Calculated properties

compound  space group  case  functional  remark  computed band gap [eV]
Y3Ni3Sn  Cmcm  -  PBEsol  -  0.00
In2Ga2N3As  P3m1  uniaxial strain ∥ [0001]: -0.8%  PBEsol  -  0.00
C32H16O6  P21/c  pressure: 1 GPa  non-SCC DFTB+LJ (tight binding)  -  2.46
HfTa2Te6  C2/m  pressure: 1 GPa  rev-vdW-DF2  -  0.00
Nb7Si  I4/mmm  at the lattice parameters of V7Si  LAK  -  0.00
BeHg3S2Se2  R3m  at the lattice parameters of BeCd3S2Se2  HSE06  -  0.57
Pt3CoGe4  Pm  -  HSE06  -  0.00
PdNb2O6  C2/m  at the lattice parameters of CuNb2O6  PBE0  doubtful: a missing or small moment may come from starting with too little spin, or none  2.63